First-principles data

| Crystal | Symmetry | System | Theory | Remark | Result | lab value |
|---|---|---|---|---|---|---|
| KPb$_2$F$_5$ | I4/mmm | - | rev-vdW-DF2 | - | bulk modulus B$_0$ 28 GPa | - |
| WPd$_2$NiGe$_2$ | P$\bar{4}$m2 | 12 GPa | SevenNet-l3i5 (machine-learned potential) | - | average volume per atom 14.1 Å³ per atom | - |
| ScZr$_5$ | Cm | 1 GPa | DFT (PBEsol) | - | electronic DOS in a window of about ±0.2 eV centered on the Fermi energy 0.768 states/eV per atom | - |
| alpha-nickel molybdate | - | (001) in-plane biaxial strain of +2.4% | DFT (PBEsol) | - | m$_e$* 1.64 m₀ | - |
| K$_3$Na$_6$SbAs$_2$O$_{12}$ | I222 | in the unit cell of Rb$_3$Na$_6$SbAs$_2$O$_{12}$ | M05-2X | - | theoretical min. direct gap 7.979 eV | - |
| V$_2$Ru$_4$ZnSi | P4/nmm | +4.5% (100) biaxial strain, out-of-plane dimension fixed | r2SCAN meta-GGA | - | theoretical electronic band gap 0.00 eV | - |
| Se2S | P21 | - | rev-vdW-DF2 | doubtful: it relaxed to a cell whose proportions differ from the given one's by over 8% | hole eff. mass (directional harmonic avg.) 1.082 m₀ | - |
| Sr$_3$ZnO$_4$ | Pm$\bar{3}$m | - | rigid-ion Morse (force field) | - | speed of sound (longitudinal, polycrystalline) 5.244 km s⁻¹; transverse acoustic velocity v$_T$ in polycrystalline form 2.975 km s⁻¹; Debye temperature Θ$_D$ from the average sound velocity 393.7 K | - |
| ordered W$_{0.25}$Mo$_{0.75}$STe | P$\bar{6}$m2 | [11$\bar{2}$0]–[1$\bar{1}$00] shear strain: +2.25% | r²SCAN+D3(BJ) | - | total energy per atom referenced to zero strain 1.537 meV/atom; shear stress τ 1.227 GPa | - |
| MnRh5Cu2 | I4/mmm | +1.6% biaxial strain in the (100) plane | HSE06 hybrid DFT | - | electronic DOS in a window of about ±0.2 eV centered on the Fermi energy 0.621 states/eV per atom; spin polarization around the Fermi energy 28.05 %; largest on-site spin moment 4.269 μB; total energy per atom referenced to zero strain 4.653 meV/atom; mean in-plane normal stress in the tension-positive convention 3.426 GPa | - |
| MnNi$_2$Ga | P4/mmm | - | HISS | - | electronic DOS in a window of about ±0.2 eV centered on the Fermi energy 0.278 states/eV per atom; spin polarization around the Fermi energy -10.18 %; largest on-site spin moment 4.130 μB | MnNi2Ga (L2_1 austenite, Fm-3m): ordered moment = 3.84 μB (for Mn, neutron diffraction) |
| RbTaCl$_6$ | C2/m | - | DFT (PBEsol) | doubtful: it relaxed to a cell whose proportions differ from the given one's by over 8% | transverse acoustic velocity v$_T$ in polycrystalline form 1.135 km s⁻¹; Debye temperature Θ$_D$ from the average sound velocity 124.1 K | - |
| ordered NaBr$_{0.5}$I$_{0.5}$ | R$\bar{3}$m | - | MS0 | - | total energy with respect to the Imma structure -5.77 meV/atom | - |
| ordered MoS$_{0.5}$SeTe$_{0.5}$ | P3m1 | - | rev-vdW-DF2 | - | average volume per atom 20.9 Å³ per atom | - |
| C$_2$H$_8$FN$_4$O$_4$P | Cc | uniaxially strained by -0.8% along [001] | HSE06+D3 | - | largest P–ligand distance in the first coordination shell 1.572 angstrom; strain averaged over the two transverse directions 0.171 % | - |
| ordered Sr$_2$Zn$_{0.5}$Cd$_{0.5}$Si$_2$OS$_6$ | P$\bar{4}$ | - | MACE-MPA-0 (machine-learned potential) | - | average volume per atom 23.5 Å³ per atom | - |
| CmPd3 | Pm-3m | +3% uniaxial strain along [110], other dimensions held | rVV10 | - | net magnetization 0.00 μ_B/atom | - |
| Pd$_3$Fe$_2$Co | Cm | - | WC | - | theoretical electronic band gap 0.00 eV | - |
| Co$_{10}$CuPd | Cm | - | EAM (force field) | - | average volume per atom 11.5 Å³ per atom | - |
| Ag$_2$CdSiS$_3$Te | Cm | - | r2SCAN meta-GGA | - | average volume per atom 24.2 Å³ per atom | - |
| CoPd$_7$Si$_2$ | I4/mmm | - | r2SCAN meta-GGA | - | theoretical electronic band gap 0.00 eV | - |
| Ti2TaSn | P42/mmc | +2% biaxial strain in the (001) plane, other dimensions held | SevenNet-l3i5 (machine-learned potential) | - | total energy per atom referenced to zero strain 13.43 meV/atom; mean in-plane normal stress in the tension-positive convention 5.630 GPa | - |
| KNaCdSnS$_4$ | I$\bar{4}$ | [100]–[001] shear strain: +0.75% | HSE06 hybrid DFT | - | m$_e$* 0.30 m₀ | - |
| Fe3CoNi8 | Cmmm | +1% biaxial strain in the (001) plane | PET-OMat-S (machine-learned potential) | - | average volume per atom 11.1 Å³ per atom | - |